r²SCAN gives a neutral magnesium vacancy defect (VMg) (8-fold site) in Mg-Au-Ga compound Mg4Au3Ga (P4/mmm) (32-atom cell) (remark: doubtful) an average DOS within approximately ±0.4 eV of the Fermi level of 0.271 states/eV per atom.
WC predicts that the Ni-In compound Ni3In (Pm-3m) has an average DOS within approximately ±0.4 eV of the Fermi level of 1.159 states/eV per atom, a DOS spin polarization near EF of -27.01 % and a highest spin moment of any atom of 0.251 μ_B.